Simulation summary

* Fe<sub>3</sub>In(0001) surface in P6<sub>3</sub>/mmc, 8.4 Å slab: PBEsol surface energy 1.90 J m-2
* PtCu<sub>4</sub>Ga(11-20) surface in P-3m1, 8.3 Å slab: optB88-vdW (remark: doubtful: it includes the strain energy of another functional's geometry) surface energy 1.46 J m-2
* CaYIr(110) surface in F-43m, 11.9 Å slab: r2SCAN+D3(BJ)-ATM+SOC (remark: doubtful: it includes the strain energy of another functional's geometry) surface energy 1.12 J m-2
* Fe5Sn in P-3m1, (10-10) surface, 3.5 Å film: LDA (remark: doubtful: it includes the strain energy of another functional's geometry) surface energy 3.08 J m-2